RuSi (space group Pm-3m), interstitial S, most stable site, S next to 2 Si and 4 Ru
functional: r2SCAN
energy quantum of the softest of the three localised sulfur vibrations with the host held fixed: 39 meV
ħω_2 of S in the frozen host (ω_1 ≤ ω_2 ≤ ω_3): 55 meV
highest of the three localised-mode energies of sulfur (frozen host): 58 meV

RuAl (space group Pm-3m), S trapped at a vacancy of Ru, S next to 7 Ru and 4 Al, one Al atom moved from its own site to a site of Ru
functional: r2SCAN
energy quantum of the softest of the three localised sulfur vibrations with the host held fixed: 29 meV
ħω_2 of S in the frozen host (ω_1 ≤ ω_2 ≤ ω_3): 29 meV
highest of the three localised-mode energies of sulfur (frozen host): 38 meV